Within HSE06@PBE, a nanosheet of Sb2SeTe2 (bilayer, parallel stacking, Te over Se) (remark: doubtful) is found to have an ionization energy of 5.4 eV.

Within LDA, a nanosheet of ZrS2 (zirconium sulfide) (untwisted bilayer, S over a subsurface S site of the other layer) is found to have an ionization energy of 6.5 eV.

Within vdW-DF-cx, a nanosheet of ordered In0.5Ga0.5Te (remark: doubtful) is found to have an ionization energy of 5.3 eV.

Within HSE06, a nanosheet of InTe (indium telluride) (bilayer, 180° twist, Te on top of Te) is found to have an ionization energy of 5.6 eV.

A nanosheet of BiSbSe2Te (bilayer, 180° twist, Se on top of Se) was studied in LDA, where its ionization energy equals 5.5 eV.

Within LDA, a sheet of SbGaSe2S (two layers, parallel, Se over Se) (remark: doubtful) is found to have an ionization energy of 5.3 eV.

Within LDA, a nanosheet of SnS2 (tin sulfide) is found to have an ionization energy of 6.9 eV.

Within PBEsol+D3, a nanosheet of ordered In0.5Ga0.5S0.5Se0.5 (bilayer, parallel stacking, Se over S) is found to have an ionization energy of 5.8 eV.

Within r²SCAN+D3(BJ), a nanosheet of In2S3 (indium sulfide) (bilayer, 180° twist, S on top of S) is found to have an ionization energy of 7.2 eV.

A nanosheet of Sb2SnTe4 (180°-twisted bilayer, Te-on-Sb stacking) was studied in r2SCAN (remark: doubtful), where its ionization energy equals 4.7 eV.

Within HSE06@PBE, a sheet of CdI2 (two layers, parallel, I over I) is found to have an ionization energy of 6.8 eV.

A sheet of Sb2Se2Te (two layers, turned 180°, Se over Se) was studied in PBE+D3(BJ), where its ionization energy equals 5.2 eV.